Simulation summary

According to MS2, CoFePt3Ni3 [P-4m2] has a net magnetization of 1.09 μB per atom.

In the lab, Co (Im-3m) shows a saturation moment per atom of 1.41 μB (bcc). According to DFT-r2SCAN, bcc Co has a net magnetization of 1.94 μB per atom.

According to DFT-PBE, HfN2V [P4/mmm] (remark: doubtful) has a net magnetization of 0.39 μB per atom.

Experiment gives FeNi3 (Pm-3m) a saturation moment per atom of 1.2 μB (Cu3Au type, ordered, approximate). At the DFT-PBE level, awaruite (FeNi3) shows a net magnetization of 1.25 μB per atom.

According to DFT-r2SCAN, AlF5Ni [C2/m] ((001) plane strained biaxially by -0.8%) has a net magnetization of 0.00 μB per atom.

According to PBE+D3(BJ), PtS4V [P2/m] has a net magnetization of 0.18 μB per atom.

According to DFT-PBE, F4KMnRb [I4mm] ((100) plane strained biaxially by -1.5%) has a net magnetization of 0.71 μB per atom.

According to LAK, CaO3Ru [I4/mcm] has a net magnetization of 0.40 μB per atom.